{"formula": "Cd6HgSeTe6", "sg": "R3m, No. 160", "case": "bromine-on-tellurium substitution (site 4 of 6), site fraction 1/18", "xc": "PET-OMat-S+D3(BJ) (machine-learned potential)", "substitution energy [eV]": -0.53}